First-principles data

With r²SCAN, we obtain for Si3Ge (P-4m2) with As on 0.521% of the Si sites (1.9×10²⁰ cm⁻³) (ordered alloy, periodic array of neutral dopants, site beside 2 Si and 2 Ge, at the undoped r2SCAN lattice, site symmetry mm2, no spin-orbit coupling) (remark: not checked against measurements; another form is close in energy, and other methods may prefer it) a number of free electrons per dopant of 1. With r2SCAN+rVV10//rev-vdW-DF2, we obtain for the reaction Al(CH3CH(CH2)CH3)(MeCp)* → Al(CH3CH(CH2)CH3)* + (MeCp)* on Al-terminated D023-ZrAl3(110) (remark: this method puts whole depositions too far uphill) a reaction energy (each species adsorbed separately) of -0.23 eV. With ωB97M-V/SMD//B3LYP-D4, we obtain for the wet-etch step in which H₃PO₄ in water breaks the Ge-O bond of Ge(OH)F₂-OSiH₃ (cluster model of the oxide formed on SiGe) (3 additional explicit H₂O, etchant at 1 mol L⁻¹, associative reaction path) (remark: this method missed its lab check) a gas-phase electronic part of the Gibbs energy barrier at 25 °C of 4.1 kJ/mol, a continuum solvation part of the Gibbs energy barrier at 25 °C of 45.1 kJ/mol, a zero-point part of the Gibbs energy barrier at 25 °C of -10.3 kJ/mol, a thermal enthalpy part of the Gibbs energy barrier at 25 °C of 0.5 kJ/mol and an entropic (-TΔS) part of the Gibbs energy barrier at 25 °C of -2.4 kJ/mol. Calculations on a C atom (in CH3O; bonded to 3 H and O) of the adsorbed product of the step OH* + MeOH → OMe* + H2O on hydroxylated β-Ga2O3(010), with 5.8 terminal OH and 5.8 bridging OH per nm² (coverage 0.73 per nm²) with r2SCAN+rVV10 (remark: the product may have lower forms) yield a shortest bond length C-H of 1.09 Å, a longest bond length C-H of 1.10 Å, a bond length C-O of 1.42 Å and a height above the adsorbate-free surface's top heavy atom of 0.7 Å.